r²SCAN with semicore states run on a-InGaZnO4 (cooling rate 3 K/ps), O atom (bonded to 2 In and 2 Zn at 1.97 to 2.21 Å), no defects, quench #8 (remark: such values missed their lab check; a learned potential made the glass) finished: C_Q(¹⁷O) = 1.11 MHz
r²SCAN with semicore states run on amorphous Ga2O3, O atom (bonded to 3 Ga at 1.85 to 1.93 Å), defect-free, quenched sample 4 (remark: such values missed their lab check; a learned potential made the glass) finished: C_Q(¹⁷O) = 4.42 MHz
HSE06 on r²SCAN geometries run on amorphous In-Ga-Zn oxide (In:Ga:Zn = 2:1:3), O atom (bonded to 1 In, 1 Ga and 2 Zn; 3.75 Å from the defect) at interstitial H (charge +1; as a hydroxyl; nearest metals Zn at 2.5 Å, Zn at 2.5 Å, In at 2.7 Å, Zn at 2.7 Å and In at 3.0 Å) (remark: such values missed their lab check; a learned potential made the glass) finished: C_Q(¹⁷O) = 2.34 MHz
LAK on r²SCAN geometries run on amorphous In-Ga-Zn oxide (In:Ga:Zn = 4:1:1), O atom (bonded to 3 In and 1 Zn; 2.60 Å from the defect) at an O vacancy holding one H (charge -1; as H on metal; the missing O was bonded to 2 In, 1 Ga and 1 Zn; nearest metals Zn at 1.8 Å, In at 1.8 Å, Zn at 2.5 Å, In at 2.7 Å and In at 3.5 Å) (remark: such values missed their lab check; a learned potential made the glass; it may ionize in a larger cell; metals trap two of the electrons, and in HSE06 such forms are almost never as stable as charge +1) finished: C_Q(¹⁷O) = -3.04 MHz
HSE06 on r²SCAN geometries run on amorphous Ga-Zn-O with Ga:Zn = 2:1, O atom (bonded to 2 Ga and 1 Zn; to 2 Ga and 2 Zn without the defect; 2.90 Å from the defect) at interstitial H (charge +1; as a hydroxyl; nearest metals Ga at 2.2 Å, Ga at 2.3 Å, Ga at 2.6 Å, Ga at 2.8 Å and Ga at 3.4 Å) (remark: such values missed their lab check; a learned potential made the glass) finished: C_Q(¹⁷O) = 5.67 MHz
LAK on r²SCAN geometries run on a-InGaZnO (In:Ga:Zn = 5:1:3), O atom (bonded to 2 In and 1 Zn; to 2 In and 2 Zn without the defect; 3.53 Å from the defect) at an O vacancy (charge +2; the missing O was bonded to 1 Ga and 2 Zn; nearest metals Zn at 2.4 Å, Zn at 2.5 Å, Ga at 2.7 Å, In at 2.9 Å and Ga at 3.4 Å) (remark: such values missed their lab check; a learned potential made the glass) finished: C_Q(¹⁷O) = 3.64 MHz
HSE06 on r²SCAN geometries run on amorphous In-Zn-O with In:Zn = 1:3, O atom (bonded to 2 In and 2 Zn; 3.65 Å from the defect) at an O vacancy holding one H (charge -1; as H on metal; the missing O was bonded to 4 Zn; nearest metals Zn at 1.3 Å, Zn at 1.7 Å, Zn at 1.7 Å, Zn at 2.8 Å and In at 3.3 Å) (remark: such values missed their lab check; a learned potential made the glass; it may ionize in a larger cell; metals trap two of the electrons, and in HSE06 such forms are almost never as stable as charge +1; includes a lasting rearrangement of the glass) finished: C_Q(¹⁷O) = -1.83 MHz
HSE06 on r²SCAN geometries run on a-InGaZnO (In:Ga:Zn = 1:3:2), O atom (bonded to 1 In and 2 Ga; 1.63 Å from the defect) at an O vacancy holding two H (charge +2; as one H on metal and a hydroxyl; the missing O was bonded to 2 In and 1 Ga; nearest metals Ga at 1.9 Å, In at 2.1 Å, In at 2.2 Å, Ga at 3.2 Å and Ga at 3.2 Å) (remark: such values missed their lab check; a learned potential made the glass) finished: C_Q(¹⁷O) = 4.06 MHz
HSE06 on r²SCAN geometries run on a-InGaZnO (In:Ga:Zn = 2:3:1), O atom (bonded to 2 In, 1 Ga and 1 Zn at 1.85 to 2.20 Å), no defects, quench #1 (remark: such values missed their lab check; a learned potential made the glass) finished: C_Q(¹⁷O) = -3.08 MHz
LAK on r²SCAN geometries run on a-InGaZnO (In:Ga:Zn = 2:2:1), O atom (bonded to 2 In and 2 Ga; to 1 In and 2 Ga without the defect; 3.87 Å from the defect) at interstitial H (charge +1; as a hydroxyl; nearest metals Zn at 2.4 Å, In at 2.6 Å, In at 2.7 Å, Zn at 2.8 Å and Ga at 2.9 Å) (remark: such values missed their lab check; a learned potential made the glass) finished: C_Q(¹⁷O) = -4.13 MHz
LAK on r²SCAN geometries run on a-InGaZnO (In:Ga:Zn = 1:2:1), O atom (bonded to 1 In and 2 Ga; 1.43 Å from the defect) at an O vacancy holding two H (charge +2; as one H on metal and a hydroxyl; the missing O was bonded to 1 Ga and 3 Zn; nearest metals Zn at 1.8 Å, Zn at 1.9 Å, Zn at 2.1 Å, Ga at 2.4 Å and In at 3.4 Å) (remark: such values missed their lab check; a learned potential made the glass) finished: C_Q(¹⁷O) = 4.25 MHz
r2SCAN meta-GGA run on a-InGaZnO (In:Ga:Zn = 1:1:4), O atom (bonded to 1 Ga and 3 Zn; 2.85 Å from the defect) at interstitial H (charge -1; as H on metal; nearest metals Ga at 1.6 Å, Zn at 2.6 Å, Zn at 2.9 Å, Zn at 3.0 Å and Zn at 3.0 Å) (remark: such values missed their lab check; a learned potential made the glass; usually not the lowest form at this charge) finished: C_Q(¹⁷O) = 3.45 MHz, EFG asymmetry parameter η = 0.64